Calculated properties

Formula, Symmetry, Case, Method, Remark, Result
"CoCl2 on CH3-covered, Si-terminated CoSi2(111) (CH3 coverage 5.4 nm⁻²)", -, cell cross-section 1.12 nm^2, rev-vdW-DF2, the surface itself rearranges; the layer rearranges into a lower form than its reference, "d_min(Co–Si), adsorbate Co to surface Si 2.26 Å; shortest bond between an Co atom of the adsorbate and an Co atom of the surface 2.66 Å; d_min(Cl–Si), adsorbate Cl to surface Si 2.24 Å; longest cobalt-chlorine bond length in the adsorbate 2.40 Å"
the reaction HCOOH* → HCO* + OH* on Ru(0001) precovered with 1.9 (MeCp) per nm², -, 1.59 nm² cell, RPBE//rev-vdW-DF2, not checked against measurements; an adsorbed state may be short-lived, reaction energy with each species adsorbed separately -0.32 eV
InP, -, "Sb on the In site, M_tot = 0 μ_B at q = +2, M_tot = 1 μ_B at q = +1", DD-r2SCAN, -, double donor level (2+/+) above Ev 0.83 eV; double donor level (2+/+) below Ec 0.65 eV
monoclinic HfO2, P21/c, "Lu on Hf's site next to Nb on Hf's site, charge -1, spin 1/2, about C1 symmetry, nucleus: Hf with 7 O at 2.06 to 2.25 Å, 3.44 Å from the atom with the most spin", PBEsol on HSE06 geometries, hardly checked against measurements for such a metal; the isotropic part lacks core polarization, ¹⁷⁷Hf Fermi contact hyperfine interaction 11.8 MHz; ¹⁷⁷Hf dipolar HFC A_dip (A∥ = A_iso + 2A_dip) -0.23 MHz
pristine surface of amorphous InGaZnO4, -, "C atom (bonded to H, 2 C and Co; one of 5 alike) of intact adsorbed CoCp(CO)2, adsorbed at a surface density of 0.86 × 10¹⁴ per cm²", HSE06 ΔSCF on r2SCAN+rVV10 geometries, "not checked against measurements; one small patch, and a learned potential made the glass; a bond of the surface opens", "core-level C 1s binding-energy shift (relative to C bonded to H, 2 C and Co in gaseous CoCp(CO)2) 0.10 eV"
cubic Al2Sc, Fd-3m, "unsupported 1.07-nm-thick nanosheet with (100) faces, made, 11-atomic-layer slab with two Al-terminated surfaces", DFT (r2SCAN), this method missed its lab check on elements' work functions, electron work function 4.30 eV
zinc-blende AlAs, F-43m, "Ta on Al's site, charge +2", HSE06 (partly with r2SCAN force constants) + T-matrix, "not checked against measurements; the defect's scattering is probably a little low; a charged defect's resonance can depend on the cell's size; from a small supercell, whose images affect the defect strongly", "lowest resonance frequency in phonon scattering from the phase shifts, including broad resonances 2.0 THz"
"Pt(1,5-cyclooctadiene)* → Pt* + 1,5-cyclooctadiene* on the Pt(111) surface", -, "cod: 1,5-cyclooctadiene", harmonic transition-state theory on optB88-vdW//rev-vdW-DF2, the same calculation in rev-vdW-DF2 missed its lab check on barriers; a much lower path may exist; DFT didn't follow the whole path, "log10 of the forward rate constant in s⁻¹ at 200 °C -10.9; log10 of the forward rate constant in s⁻¹ at 300 °C -7.0; log10 of the forward rate constant in s⁻¹ at 400 °C -4.2; log10 of the reverse rate constant in s⁻¹ at 300 °C, per site at unit coverages 3.9"
Fd-3m diamond doped to a level of 1.4×10²¹/cm³ by replacing 0.781% of its C with Ge, -, "periodic charge-neutral doping, pristine r2SCAN lattice constants, SOC not included", DFT (r2SCAN), not checked against measurements, number of itinerant carriers in the host bands per dopant 0.00
HfF4(100) slab, -, "reaction Hf(NH2)2* + F* + NH3(g) → Hf(NH2)3* + HF(g) at a top Hf atom (originally bonded to 6 F), 1.52 nm^2 surface supercell", rev-vdW-DF2//r2SCAN+rVV10, not checked against measurements, ligand uptake energy (negative = exothermic) 0.88 eV
amorphous 4:1:1 indium-gallium-zinc oxide, -, "Zn atom (with a share of the trapped electrons; neighbours O at 1.93, 1.94 and 2.15 Å; nearest metal In at 2.64 Å; 1.76 Å from the defect) at an O vacancy with one H 3.6 Å away (charge -1; as H on metal; the missing O was bonded to 2 In, 1 Ga and 1 Zn; the metals nearest to the vacant site are Zn at 1.8 Å, In at 1.8 Å, Zn at 2.5 Å, In at 2.7 Å and In at 3.5 Å)", LAK on r2SCAN geometries, "such values missed their lab check; a learned potential made the glass; it may ionize in a larger cell; metals trap two of the electrons, and in HSE06 such forms are almost never as stable as charge +1", ⁶⁷Zn NQCC (C_Q) 24.5 MHz; quadrupolar asymmetry parameter ηQ 0.33
cubic InAl3P4, P-43m, "C interstitial, alloy with ordered site occupancies", r2SCAN with HSE06 band edges, a lower state may be missing; a charge may not be stable; the host's gap may be too narrow, double donor level (2+/+) above Ev 0.24 eV; double donor level (2+/+) below Ec 2.16 eV; donor level (+/0) above Ev 1.43 eV; donor level (+/0) below Ec 0.97 eV; acceptor level (0/-) above Ev 1.64 eV; acceptor level (0/-) below Ec 0.77 eV
amorphous indium-zinc oxide (5:1 In:Zn), -, "O atom (bonded to 2 In and 2 Zn; 3.35 Å from the defect) at an O vacancy (charge 0; the missing O was bonded to 2 In and 2 Zn; nearest metals In at 1.6 Å, Zn at 1.9 Å, In at 2.2 Å, Zn at 2.7 Å and In at 3.8 Å)", DFT (r2SCAN), such values missed their lab check; a learned potential made the glass; it may ionize in a larger cell, C_Q(¹⁷O) 2.07 MHz; quadrupolar asymmetry parameter ηQ 0.66
the reaction Al(CH3CH(CH2)CH3)2I* → Al(CH3CH(CH2)CH3)2* + I* on Al/Cu-terminated η2-CuAl(001) (axes b < c < a), -, -, harmonic transition-state theory on r2SCAN+rVV10//rev-vdW-DF2, the same calculation in rev-vdW-DF2 missed its lab check on barriers, "log10 of the forward rate constant in s⁻¹ at 200 °C 9.4; log10 of the forward rate constant in s⁻¹ at 300 °C 10.0; log10 of the forward rate constant in s⁻¹ at 400 °C 10.4; log10 of the reverse rate constant in s⁻¹ at 300 °C, per site at unit coverages 10.5; log10 of the reactive sticking coefficient at 300 °C 0.0"
CoCl2* dissociation to CoCl* and Cl* on the Al/Co-terminated CoAl(110) surface at a preadsorbed Al coverage of 14.3 nm⁻², -, cell cross-section 0.91 nm^2, RPBE//rev-vdW-DF2, this method puts whole depositions too far uphill; an adsorbed state may be short-lived; it may split as it lands; the surface itself rearranges, reaction energy with each species adsorbed separately -0.18 eV
P4mm KNbO3(001) ferroelectric capacitor with NbO2-terminated SrNbO3(001) top and bottom electrodes in short circuit, -, "17 cation planes thick, ending in KO, cubic perovskite SrNbO3 strained to fit the film, started as one domain, polarity named as it started, at the interface that the polarization points toward", r2SCAN+rVV10, "not checked against measurements; the film split into two opposed domains, so its polarization and field are only means", 2D density of O(film)···Nb(electrode) close contacts 6.3 per nm²; shortest O(film)–Nb(electrode) distance 1.85 Å; mean interfacial bond length between film O and electrode Nb 1.85 Å; 2D density of K(film)···O(electrode) close contacts 25.4 per nm²; shortest K(film)–O(electrode) distance 3.03 Å; mean interfacial bond length between film K and electrode O 3.03 Å
"Si0.5Ge0.5(100)-(2×1), with one H on each dimer atom, then modified (H replaced by Cl: 3.3 per nm²)", -, "recoil ejection of SiCl from the surface, kick along the outward normal to the group SiCl as a whole, which has 3 Si-Ge bonds to the surface and whose Si lies 1.93 Å below the highest atom, 1.22 nm² cell at 0 K", r2SCAN+rVV10 on r2SCAN geometries, not checked against measurements, energy to remove a neutral SiCl fragment to infinity without any relaxation 6.08 eV
cubic AlSb, F-43m, "Si_Sb substitutional defect at a 30° Shockley partial with Sb core, Burgers vector 1/6⟨112⟩, line along ⟨110⟩, glide plane (111), core structure: glide set, with its core atoms paired along the line, one defect per 17.5 Å of line", DFT (r2SCAN), -, "nearest-neighbor distance of Si at the dislocation core, charge state -1 2.43 Å; Loewdin partial charge of the silicon atom at the dislocation core, for overall defect charge -1 -0.23 e; separation between the most favourable binding site and the centre of the dislocation core in charge state -1 1.1 Å; excess Voronoi volume of its most stable site in the clean dislocation core, for charge state -1 8.3 %"
amorphous indium-gallium oxide (3:1 In:Ga), -, "O atom (bonded to 3 In and 1 Ga at 1.98 to 2.26 Å), quenched, defect-free, sample ID 6", LAK on r2SCAN geometries, such values missed their lab check; a learned potential made the glass, C_Q(¹⁷O) -2.37 MHz
amorphous In-Ga-Zn oxide (In:Ga:Zn = 1:4:1), -, "O atom (bonded to 2 In and 2 Ga; 3.51 Å from the defect) at interstitial H (charge +1; as a hydroxyl; nearest metals Zn at 2.4 Å, In at 2.7 Å, In at 2.8 Å, Zn at 2.9 Å and Ga at 3.2 Å)", HSE06 on r2SCAN geometries, such values missed their lab check; a learned potential made the glass, C_Q(¹⁷O) 1.77 MHz
amorphous indium-gallium oxide (1:1 In:Ga), -, "O atom (bonded to 3 In and 1 Ga; 3.58 Å from the defect) at interstitial H (charge +1; as a hydroxyl; nearest metals Ga at 2.4 Å, Ga at 2.5 Å, Ga at 2.5 Å, Ga at 2.6 Å and In at 3.2 Å)", DFT (r2SCAN), such values missed their lab check; a learned potential made the glass, C_Q(¹⁷O) 4.36 MHz; quadrupolar asymmetry parameter ηQ 0.64
reaction Al(N(CH3)2)3* → Al(N(CH3)2)2* + N(CH3)2* on Al-terminated θ-CuAl2(001) precovered with 15.9 Al per nm², -, cell cross-section 1.83 nm^2, harmonic transition-state theory on r2SCAN+rVV10//rev-vdW-DF2, "the same calculation in rev-vdW-DF2 missed its lab check on clean surfaces' barriers; an adsorbed state may be short-lived; the surface itself rearranges; may be too fast, as any rise to the separated fragments isn't counted", log10 of the forward rate constant in s⁻¹ at 200 °C 6.9; log10 of the forward rate constant in s⁻¹ at 300 °C 8.0; log10 of the forward rate constant in s⁻¹ at 400 °C 8.8
a-WO3, -, "reaction W-O + H2S → W-SH + H-O of one molecule with one W-O bond, at one 1.7 Å bond picked for a low transition state, with the attacked W bonded to 4 O, and the leaving O to 1 W, with the molecule beside it, before it reacts", r2SCAN+rVV10, "a learned potential made the glass; other bonds change too; its cells are open ones, with large voids", separation between the W under attack and the departing O 1.70 Å; distance between the attacked W and the S of the molecule 3.50 Å; S(molecule)–H(transferred) distance 1.35 Å; distance between the leaving O and the transferred H 4.11 Å
GaP, -, "vacancy–Cd complex (Va_Ga–Cd_Ga), lowest formation energy configuration for each q", hybrid DFT (HSE06), the pair may not be bound; not checked against measurements, transition level (3-/4-) above Ev 1.70 eV
OH–Si(111) with one OH on every atop site, -, "band of the bend of OH bonded to Si (5 modes per cell) at the reacting site before the step O-H* + MoO2Cl2 → O-MoO2Cl* + HCl, supercell cross-section 1.2 nm²", r2SCAN+rVV10, not checked against measurements; an idealized termination, infrared intensity per cell for polarization perpendicular to the surface 150 km/mol
R3m InGaZnO4 with 11.1% of the Ga atoms replaced by Pb (1.4×10²¹ cm⁻³), -, "Ga and Zn ordered into separate layers, periodic impurities in the neutral charge state, lattice vectors from r2SCAN before doping, SOC off", DFT (r2SCAN), not checked against measurements; its carriers are neither clearly free nor bound, mean energy of the minority-spin Pb s level in the conduction band (above the valence band edge) 1.96 eV; bottom of the minority-spin Pb s level in the conduction band (above the valence band edge) 1.78 eV; top of the minority-spin Pb s level in the conduction band (above the valence band edge) 2.08 eV; filling of the minority-spin Pb s level in the conduction band 0.0 %; share on Pb of the minority-spin Pb s level in the conduction band 30 %
cyclo[C(CH)CHCHCHCH]* → cyclo[C(C)CHCHCHCH]* + H* over Si-terminated HfSi(210) in the b < c < a axis setting, -, -, optB88-vdW//rev-vdW-DF2, not checked against measurements, reaction energy with each species adsorbed separately 0.23 eV
Ge DB (three Ge back bonds) with the DB atom replaced by P near the HfO2/Ge(001) interface, -, "at a depth of 0.6 Å in Ge, measured from interface 2 between its lower (001) face and HfO2", hybrid DFT (HSE06), one site in one model; shallow levels aren't counted; includes a wider rearrangement of the stack, Fermi-level-independent charge state within the band gap of Ge 0.00 e
amorphous In-Ga-Zn oxide (In:Ga:Zn = 1:2:1), -, "Zn atom (bonded to 4 O; 3.73 Å from the defect) at an O vacancy (charge 0; the missing O was bonded to 1 In and 2 Ga; nearest metals Ga at 1.5 Å, Ga at 1.8 Å, In at 2.9 Å, In at 2.9 Å and Zn at 3.2 Å)", DFT (r2SCAN), such values missed their lab check; a learned potential made the glass, ⁶⁷Zn NQCC (C_Q) 25.5 MHz; quadrupolar asymmetry parameter ηQ 0.19
GaAl3P4, P-43m, "Mo on Ga's site, an ordered alloy", DFT (r2SCAN), -, QTAIM charge of the Mo atom with the defect in the +1 charge state 1.10 e; QTAIM charge of the Mo atom with the defect in the -1 charge state 0.79 e
bare Pd(111) surface, -, "surface Pd atom (bonded to H and 9 Pd; level with the adsorbate-free surface's top heavy atom; one of 3 alike) beside reacted HBr (split into Br (on Pd) and H (on Pd)), adsorbed at a surface density of 0.95 × 10¹⁴ per cm²", RPBE ΔSCF on r2SCAN+rVV10 geometries, other products may be lower, "binding energy of the Pd 3d5/2 photoemission line (zero at the Fermi level, calibrated using one measured line) 335.04 eV; Pd 3d5/2 CLS relative to the substrate component -0.05 eV"
CH3CH2I adsorbed on Mo(110) precovered with 1.1 PhMe per nm², -, 1.75 nm² cell, rev-vdW-DF2, this method missed its lab check on clean surfaces, binding energy to the surface (negative if bound) -1.31 eV